Computed values

Calculations on NpHICl [R3m, no. 160] with r2SCAN+rVV10 yield an atomic volume of 24.6 Å³ per atom.